[r2SCAN+rVV10] α-cristobalite SiO2(101) with 4.9 single silanols per nm², band of the torsion of OH bonded to B (mixed with the torsion of OH bonded to Si; the higher in wavenumber of 2 such; one mode per cell) at the reacting site before the step B-O-H* + Hf(NMe2)4 → B-O-Hf(NMe2)3* + HNMe2 (earlier: BCl3 binds at O-H and loses Cl as HCl, then H2O replaces the grafted group's Cl with OH, releasing HCl (twice)), 1.6 nm² cell: proportion of the band due to the named motion = 44 %